Calculated properties

sodium chromate (Na2CrO4) (I-42m, #121), (100) facet, 13.8 Å film; r²SCAN; ionisation energy: 6.89 eV
Bi8Pd3Pt (R-3, #148), (0001) facet, 11.7 Å film; r2SCAN+SOC; vacuum work function: 3.95 eV
Ge7Si (P21/m, #11), neutral missing Si atom (V(Si)), 64-atom cell, Ge-rich; r²SCAN; formation enthalpy: 2.89 eV
Mo3RuCo2Si3 (P3m1); MACE-MPA-0 (machine-learned potential) (remark: without LO-TO splitting); maximum zone-center phonon frequency (no LO-TO splitting): 302 1/cm